Computed values

[HSE06+TS (on r²SCAN+rVV10's structures)] Ga2NiSe4 (space group No. 164), scheme: MBD-FI, parts: layers: exfoliation energy from HSE06 with the Tkatchenko–Scheffler correction = 20.8 meV/Å^2
[HSE06+TS (on r²SCAN+rVV10's structures)] BaCrP (space group P4/nmm), scheme: MBD-FI, parts: layers: exfoliation energy from HSE06 with the Tkatchenko–Scheffler correction = 84.2 meV/Å^2
[HSE06+TS (on r²SCAN+rVV10's structures)] LiBiO4H2 (space group No. 12), scheme: MBD-FI, parts: layers (remark: unreliable with an alkali metal): exfoliation energy from HSE06 with the Tkatchenko–Scheffler correction = 67.7 meV/Å^2
[HSE06+TS (on r²SCAN+U+rVV10's structures)] MnSi2O6 (space group No. 2), scheme: MBD-FI, parts: layers: exfoliation energy from HSE06 with the Tkatchenko–Scheffler correction = 22.9 meV/Å^2
[HSE06+TS (on r²SCAN+rVV10's structures)] SiPSe (space group No. 5), scheme: MBD, parts: layers: exfoliation energy from HSE06 with the Tkatchenko–Scheffler correction = 15.4 meV/Å^2